DFT-PBE run on In2GaSb3 [Imm2] finished: Debye temperature ΘD from the average sound velocity = 205.2 K
PET-MAD-S 1.6 (machine-learned potential) run on In3GaP4 [Cm] finished: Debye temperature ΘD from the average sound velocity = 314.1 K
GFN1-xTB (tight binding) run on Ga3AlAs3Sb [Pmm2] finished: Debye temperature ΘD from the average sound velocity = 245.9 K
DFT-PBEsol run on L12 MnPd3 [Pm-3m] finished: Debye temperature ΘD from the average sound velocity = 353.0 K